Formula; Symmetry; Method; Volume [Å3/atom]
Pt2AuAg; P2/m; DFT (PBEsol); 16